- In3Rh2Y3 in P-62m: r2SCAN spectral extent of optical hyperbolicity 0.00 eV, average interband contribution to Im(ε) in the 800–2500 nm range 49
- Zn3Au4AgCa2 in P-4m2: r2SCAN spectral extent of optical hyperbolicity 0.00 eV, average interband contribution to Im(ε) in the 800–2500 nm range 46
- Pd8SbTe2 in C2/m: r2SCAN spectral extent of optical hyperbolicity 0.00 eV, average interband contribution to Im(ε) in the 800–2500 nm range 30
- In3Mg6La2 in P-62m: r2SCAN spectral extent of optical hyperbolicity 0.00 eV, average interband contribution to Im(ε) in the 800–2500 nm range 37
- Zn5Rh3 in I4/mmm: r2SCAN spectral extent of optical hyperbolicity 0.00 eV, average interband contribution to Im(ε) in the 800–2500 nm range 28
- Zn2Cu9Ca in I4_1/amd: r2SCAN spectral extent of optical hyperbolicity 0.00 eV, average interband contribution to Im(ε) in the 800–2500 nm range 52
- Y2SnS in R3m: r2SCAN spectral extent of optical hyperbolicity 0.00 eV, average interband contribution to Im(ε) in the 800–2500 nm range 24
- Cu2Mg3Sr in P6/mmm: r2SCAN spectral extent of optical hyperbolicity 0.00 eV, average interband contribution to Im(ε) in the 800–2500 nm range 40
- AuPdGe2 in P2_1/m: r2SCAN spectral extent of optical hyperbolicity 0.00 eV, average interband contribution to Im(ε) in the 800–2500 nm range 55
- AgPtMg2Ba in I4mm: r2SCAN spectral extent of optical hyperbolicity 0.00 eV, average interband contribution to Im(ε) in the 800–2500 nm range 39
- Al2In2Au6Sr in C2/m: r2SCAN spectral extent of optical hyperbolicity 0.00 eV, average interband contribution to Im(ε) in the 800–2500 nm range 50
- BiPd3 in I4/mmm: r2SCAN spectral extent of optical hyperbolicity 0.00 eV, average interband contribution to Im(ε) in the 800–2500 nm range 42
- La5AsS4 in I4/mmm: r2SCAN+rVV10 spectral extent of optical hyperbolicity 0.00 eV, average interband contribution to Im(ε) in the 800–2500 nm range 4.3
- Ga8Zn3Ag2 in Cmmm: r2SCAN spectral extent of optical hyperbolicity 0.00 eV, average interband contribution to Im(ε) in the 800–2500 nm range 74
- AuSn3 in I4/mmm: r2SCAN spectral extent of optical hyperbolicity 0.00 eV, average interband contribution to Im(ε) in the 800–2500 nm range 50
- Zn6AuRh5 in Immm: r2SCAN spectral extent of optical hyperbolicity 0.00 eV, average interband contribution to Im(ε) in the 800–2500 nm range 21
- PdCuZn6 in C2/m: r2SCAN spectral extent of optical hyperbolicity 0.00 eV, average interband contribution to Im(ε) in the 800–2500 nm range 33
- Al2Zn3Mg2 in C2/m: r2SCAN spectral extent of optical hyperbolicity 0.00 eV, average interband contribution to Im(ε) in the 800–2500 nm range 66
- LiTl in Cmce: r2SCAN spectral extent of optical hyperbolicity 0.00 eV, average interband contribution to Im(ε) in the 800–2500 nm range 58
- AgIrZr4 in P4/mmm: r2SCAN spectral extent of optical hyperbolicity 0.00 eV, average interband contribution to Im(ε) in the 800–2500 nm range 46
- GaPt4Y2Ge3 in P-4m2: r2SCAN spectral extent of optical hyperbolicity 0.00 eV, average interband contribution to Im(ε) in the 800–2500 nm range 31
- Pd4Ba3Ge4 in Immm: r2SCAN spectral extent of optical hyperbolicity 0.00 eV, average interband contribution to Im(ε) in the 800–2500 nm range 28
- CaLa2Mg6 in P6/mmm: r2SCAN spectral extent of optical hyperbolicity 0.00 eV, average interband contribution to Im(ε) in the 800–2500 nm range 46
- RhFe5 in Cmmm: r2SCAN spectral extent of optical hyperbolicity 0.00 eV, average interband contribution to Im(ε) in the 800–2500 nm range 42
- PdRh4Ni in P4/mmm: r2SCAN spectral extent of optical hyperbolicity 0.00 eV, average interband contribution to Im(ε) in the 800–2500 nm range 86
- Al3Pd2Sc3Si in P-62m: r2SCAN spectral extent of optical hyperbolicity 0.00 eV, average interband contribution to Im(ε) in the 800–2500 nm range 43
- AgPd4La2Si3 in P-4m2: r2SCAN spectral extent of optical hyperbolicity 0.00 eV, average interband contribution to Im(ε) in the 800–2500 nm range 32
- Zr in P63/mmc: r2SCAN spectral extent of optical hyperbolicity 0.00 eV, average interband contribution to Im(ε) in the 800–2500 nm range 48
- AlRhMg2 in P4mm: r2SCAN spectral extent of optical hyperbolicity 0.00 eV, average interband contribution to Im(ε) in the 800–2500 nm range 41
- Al7Pt4La3 in C2/m: r2SCAN spectral extent of optical hyperbolicity 0.00 eV, average interband contribution to Im(ε) in the 800–2500 nm range 47
- Al12Zn7Ag in R-3: r2SCAN spectral extent of optical hyperbolicity 0.00 eV, average interband contribution to Im(ε) in the 800–2500 nm range 125
- SnAg6Ca2 in C2/m: r2SCAN spectral extent of optical hyperbolicity 0.00 eV, average interband contribution to Im(ε) in the 800–2500 nm range 43